## O interstitial near the SiO2/4H-SiC(11-20) interface, 7.4 Å from interface 2 inside 4H-SiC, 1 C + 2 Si bonds in charge state +2, 4 Si bonds in charge state -2
HSE results
remark: one site in one model; one charge is only metastable; this method missed its lab check
0/-1 trap level above the valence band edge of amorphous SiO2: 5.65 eV
(0/-1) charge transition level below the CBM of amorphous SiO2: 1.82 eV